DFT results

compound, symmetry, method, result
NaTa3O8, "Ibam, no. 72", r²SCAN, dimensionless Fröhlich coupling strength for electrons 2.68; conduction-band polaron binding energy 200 meV; electron polaron effective mass 2.2 m_0; hole polaron coupling constant (Froehlich alpha) 3.20; hole-polaron binding energy Eb 244 meV; average LO phonon energy 72 meV
BiRuS, P21/c, r²SCAN, dimensionless Fröhlich coupling strength for electrons 0.212; conduction-band polaron binding energy 5.9 meV; electron polaron effective mass 0.58 m_0; hole polaron coupling constant (Froehlich alpha) 0.224; hole-polaron binding energy Eb 6.3 meV; h⁺ polaron eff. mass 0.70 m_0
ZrTeO5, C2/c, r²SCAN, dimensionless Fröhlich coupling strength for electrons 1.82; conduction-band polaron binding energy 141 meV; electron polaron effective mass 0.76 m_0; hole polaron coupling constant (Froehlich alpha) 3.52; hole-polaron binding energy Eb 281 meV; h⁺ polaron eff. mass 4.7 m_0
KMgAs, "P4/nmm, no. 129", r2SCAN+rVV10 and r2SCAN, dimensionless Fröhlich coupling strength for electrons 0.717; conduction-band polaron binding energy 19 meV; electron polaron effective mass 0.20 m_0; average LO phonon energy 26 meV
AgScZrS4, "Imma, no. 74", r²SCAN, dimensionless Fröhlich coupling strength for electrons 0.982; conduction-band polaron binding energy 36 meV; electron polaron effective mass 0.47 m_0; hole polaron coupling constant (Froehlich alpha) 1.16; hole-polaron binding energy Eb 43 meV; h⁺ polaron eff. mass 0.63 m_0
AuAl5Te8, "P-42m, no. 111", r2SCAN+rVV10 and r2SCAN, dimensionless Fröhlich coupling strength for electrons 0.415; conduction-band polaron binding energy 12 meV; electron polaron effective mass 0.39 m_0; hole polaron coupling constant (Froehlich alpha) 0.710; hole-polaron binding energy Eb 19 meV; h⁺ polaron eff. mass 0.94 m_0
Ca3Ag2F8, "P2/m, no. 10", r²SCAN, dimensionless Fröhlich coupling strength for electrons 5.69; hole polaron coupling constant (Froehlich alpha) 21.2; average LO phonon energy 41 meV
half-Heusler TiPtSn, "F-43m, no. 216", r²SCAN, dimensionless Fröhlich coupling strength for electrons 0.245; conduction-band polaron binding energy 7.0 meV; electron polaron effective mass 0.74 m_0; hole polaron coupling constant (Froehlich alpha) 0.337; hole-polaron binding energy Eb 9.7 meV; h⁺ polaron eff. mass 1.4 m_0